Calculated properties

compound	case	method	remark	result
α-quartz silicon dioxide	Al–Cu defect pair (Al<sub>Si</sub>–Cu<sub>i</sub>), charge -1, spin 1/2, about C2 symmetry, nucleus: Al with 4 O at 1.69 to 1.75 Å, part of the defect, 2.7 Å from the atom with the most spin	PBEsol on HSE06 geometries	this charge is never the stable one	²⁷Al quadrupolar coupling constant -7.68 MHz; local spin population from Voronoi analysis 0.002 electrons
bare W(110) surface	reaction C11H19O2* + H2O → Hthd + OH* at a full inhibitor layer of 2,2,6,6-tetramethyl-3,5-heptanedione (enol) (bound by Hthd → C11H19O2* + ½ H2; 1.3 per nm²), 1.48 nm² cell	rev-vdW-DF2//r²SCAN+rVV10	r2SCAN+rVV10 missed its lab check on layers' densities and losses; a higher saddle may lie on the way	transition-state energy relative to the adsorbed state 0.58 eV; ΔE‡ relative to the separated reactants 0.02 eV
amorphous Ta2O5 with 4.7 OH per nm²	reaction O-H* + Mo(cht)(CO)3 → O-Mo(CO)3(cht·H)* (Mo(cht)(CO)3 = tricarbonyl(cycloheptatriene)molybdenum), 1.27 nm² cell	ωB97M-V//r²SCAN+rVV10	not checked against measurements; one patch of a glass that a learned potential made; the slab has a lower form	ΔE<sub>r</sub> for forming the adsorbed products from the non-interacting reactants -0.96 eV
aqueous conversion of [MoF2(OH)2(H2O)2] (distorted octahedral, triplet) to [MoF2(OH)2(H2O)] (trigonal bipyramidal, triplet)	balanced by liquid water	LC-ωPBE-D3(BJ)/SMD//B3LYP-D4 with no outer waters	not checked against measurements	standard Gibbs energy change (ΔG°, 25 °C) 4.1 kJ/mol
the gas-phase dissociative ionization e⁻ + Bi(SH)3 → Bi(SH)2 + SH⁺ + 2 e⁻	-	CCSD(T)//ωB97X-D3(BJ)	not checked against measurements	thermodynamic threshold (T = 0 K) 12.62 eV
a rearranged form of bare β-Ga2O3(010), after adsorbing 2.9 HCl per nm²	1.37 nm² cell	rev-vdW-DF2//r²SCAN+rVV10	-	E<sub>vac</sub>(modified) − E<sub>vac</sub>(unmodified), each relative to the potential deep in the slab -0.05 eV
β-trisilicon tetranitride	Ge replacing N (Ge<sub>N</sub>), charge +2, spin 1/2, on the N site with 3 Si at a mean 1.73 Å, about C1 symmetry, nucleus: Si with 3 N at 1.70 to 1.71 Å and 1 Ge at 2.23 Å, 2.23 Å from the atom with the most spin	HSE06	this charge is never the stable one	local spin population from Voronoi analysis 0.030 electrons; N<sub>s</sub>↑ − N<sub>s</sub>↓ in the atom's PAW sphere 0.002 electrons; N<sub>p</sub>↑ − N<sub>p</sub>↓ in the atom's PAW sphere 0.009 electrons; N<sub>d</sub>↑ − N<sub>d</sub>↓ in the atom's PAW sphere 0.006 electrons
Sr-site-substituted SrTiO<sub>3</sub> in the perovskite structure (3 Ba per 4 f.u.)	lowest arrangement found, (111) film at +2% biaxial strain, space group Pm	GGA-PBEsol	not checked against measurements; for one orientation of the dopants	deformation energy vs. the unstressed lattice 43.1 meV per formula unit; ⟨σ<sub>∥</sub>⟩ (tension positive) 5.3 GPa